DFT results

1. Mo(110)-(2×1)-O (θ = 1/2, 3-fold hollow sites), intact adsorbed NH2, adsorbed at an areal density of 0.89/nm²: r2SCAN on r2SCAN+rVV10 geometries adsorbate-modified work function 4.80 eV